Calculated properties

[harmonic transition-state theory on r2SCAN+rVV10//rev-vdW-DF2] AlH(CH₃)₂Cl + Ti(CH₃)Cl₂ → Al(CH₃)₂Cl + TiH(CH₃)Cl₂ reaction with all species adsorbed on Al-terminated Al₃Ti(110) (remark: the same calculation in rev-vdW-DF2 missed its lab check on barriers; may include the slab's own magnetism; the program warned about an electronic state; only an estimate, as no saddle converged): log10 of the forward rate constant in site⁻¹ s⁻¹ at 200 °C and unit coverages = 1.8, log10 of the forward rate constant in site⁻¹ s⁻¹ at 300 °C and unit coverages = 3.7, log10 of the forward rate constant in site⁻¹ s⁻¹ at 400 °C and unit coverages = 4.9
[r2SCAN+rVV10] P21/c monoclinic phase of ZrO₂ with In dopants at 6.25% of cation sites and charge-neutralizing O vacancies at 1.56% of sites, fully relaxed, single Zr₃₀In₂O₆₃ SQS (remark: not checked against measurements): shortest edge length of the pseudo-cubic unit cell = 5.141 Å, intermediate edge length of the pseudocubic cell = 5.224 Å, max(apc, bpc, cpc) = 5.306 Å
[HSE06 + Boltzmann transport with a constant mean free path] SrIrP (P213), r2SCAN structure (remark: not checked against measurements): [ρ(B) − ρ(0)]/ρ(0) (orbital, B ⊥ J, mean of three axes, Bλ = 100 T nm) = 0.76 %, [ρ(B) − ρ(0)]/ρ(0) (orbital, B ⊥ J, mean of three axes, Bλ = 1000 T nm) = 39 %, longitudinal orbital magnetoresistance Δρ/ρ at Bℓ = 100 T nm, averaged over three axes = 0.30 %, longitudinal orbital magnetoresistance Δρ/ρ at Bℓ = 1000 T nm, averaged over three axes = 9.1 %
[LAK on r2SCAN geometries] a-InGaZnO₄ model prepared by cooling at 270 K/ps, Ga atom (bonded to 4 O; 2.34 Å from the defect) at interstitial H (charge +1; as a hydroxyl; nearest metals Ga at 2.3 Å, In at 2.5 Å, Ga at 2.5 Å, Zn at 2.6 Å and Ga at 2.7 Å) (remark: such values missed their lab check; a learned potential made the glass): ⁷¹Ga QCC (C_Q) = 15.9 MHz
[LC-ωPBE-D3(BJ)/SMD//B3LYP-D4] the aqueous cleavage of the Si-F bond of Si(OSiH3)3-F (a cluster model of fluorinated SiO2) by OH⁻, 3 further explicit waters, etchant at 1 mol/L, associative path (remark: this method missed its lab check; no saddle was found, so a constrained structure stands in for it): Gibbs energy of activation Δ‡G for TS1 measured from the isolated reactants (formation of the Si-O bond, 25 °C) = 46.9 kJ/mol
[ωB97M-V//r2SCAN+rVV10] amorphous SiO2 with 4.1 Si-CH3 per nm², etch step (*O)3Si(CH3) + HF(g) + H2O(g) → (*O)3SiF + CH4(g) + H2O(g) (HF replacing CH3, with H2O as the proton's relay), at a site where one Si atom starts bonded to O at 1.62, O at 1.64, O at 1.67, C at 1.85 Å, 1.45 nm² cell (remark: not checked against measurements; may include the release of crowding strain; one patch of a glass that a learned potential made; one site of one small amorphous model): energy of the separated products relative to the separated reactants = -1.64 eV, E(adsorbed products) − E(separated reactants) = -2.01 eV, desorption energy (E_des) of both product molecules = 0.37 eV
[LDA + Kubo-Greenwood on PBEsol geometries] platinum monosilicide (Pnma), randomly distributed Pt vacancies, mean over directions with stationary atoms, defect-to-lattice-site ratio 6.0:100, or 12% of the platinum positions (remark: not checked against measurements; the perfect host distorts too; part may come from the host's own distortion): residual electrical resistivity = 139 μΩ cm, ratio of residual resistivity ρ0 to defect content = 23 μΩ cm per % of sites
[PBE0-D3(BJ)] gaseous SiH2: central-atom-to-ligand Si-H distance = 1.525 Å, IAO atomic charge at the Si center = 0.23 e, Q_Bader of the central Si = 1.36 e
[optB88-vdW//rev-vdW-DF2] adsorbed Al(C₂H₅)Br₂ on Al-terminated Al₃Ta(110) (remark: the same calculation in rev-vdW-DF2 missed its lab check): binding energy to the surface (negative if bound) = -2.14 eV, formation energy taking Al(s), HBr(g), CH₄(g) and H₂(g) as the reference states = -3.13 eV
[B3LYP-D4/C-PCM] first intermediate formed when aqueous NH₃ cleaves the Si-N bond of the silicon nitride model cluster Si(NH₂)₂(OH)-NHSiH₃, 3 further explicit waters, etchant at 1 mol/L, associative path; at this point: adduct: Si-N bond distance (bond to the leaving group) = 1.744 Å
[r2SCAN+rVV10] otherwise bare anatase TiO₂(101) slab carrying 2.6 adsorbed HCl per nm², lateral cell area of 1.16 nm²: average Bader charge, before surface modification, on surface O atoms that receive 1 added H = -1.04 e, avg. Bader partial charge, surface O carrying 1 added H, after modification = -1.23 e, mean O–Ti back-bond length before modification, for back bonds that stay intact, surface O bonded to 1 of the added H = 1.829 Å, final mean length of surviving O–Ti back bonds at surface O coordinated by 1 added H = 1.988 Å
[harmonic transition-state theory on optB88-vdW//rev-vdW-DF2] NH₂NH(a) → NHNH(a) + H(a) on the Ru(10-11) facet (remark: the same calculation in rev-vdW-DF2 missed its lab check on barriers): log10(kf/s⁻¹) at 200 °C = 6.1, log10(kf/s⁻¹) at 300 °C = 7.3, log10(kf/s⁻¹) at 400 °C = 8.2, lg(k_rev/s⁻¹) at 300 °C, site-normalised, unit coverages = 0.4
[harmonic transition-state theory on rev-vdW-DF2] elementary step *SiH₃OC(CH₃)(CHC(CH₃)(O)) → *SiH₂OC(CH₃)(CHC(CH₃)(O)) + *H on the Si termination of RhSi(011) (structure type MnP, cell axes b < a < c) (remark: this method missed its lab check on barriers; a lower, chelated state may have been missed; the saddle is mainly another motion than the bond's breaking): log10(kf/s⁻¹) at 200 °C = 12.1, log10(kf/s⁻¹) at 300 °C = 12.2, log10(kf/s⁻¹) at 400 °C = 12.3
[B3LYP-D4/C-PCM] sixth intermediate in the aqueous oxidation of the Ga-As bond of GaCl2(H2O)-AsH2 (a cluster model of GaAs) by Br2, 3 further explicit waters, etchant at 1 mol/L, multistep oxidation; at this point: with the bond whole and a new group other than water on the metal after the oxidant has split: Ga-As bond distance (bond to the leaving group) = 2.519 Å, new-bond length d(Ga–Br) = 2.353 Å, angle between the newly bound group and the leaving group at the reaction center = 107 deg
[r²SCAN] amorphous phase of In-Ga-Zn-O with 2:2:1 cation stoichiometry, O atom (bonded to 1 In, 1 Ga and 1 Zn; 3.88 Å from the defect) at interstitial H (charge +1; as a hydroxyl; nearest metals Ga at 2.4 Å, Zn at 2.6 Å, In at 2.7 Å, Ga at 2.8 Å and In at 2.9 Å) (remark: such values missed their lab check; a learned potential made the glass): ¹⁷O C_Q = 4.80 MHz, asymmetry parameter of the nuclear quadrupole interaction = 0.48
[RPBE on r2SCAN geometries] W (Im-3m), As on W's site at the coherent twin boundary on (112) (remark: not checked against measurements): E_seg at the site nearest the fault plane, negative for binding = -0.148 eV, ΔE_seg (most favorable site near the fault, negative = segregation favored) = -0.528 eV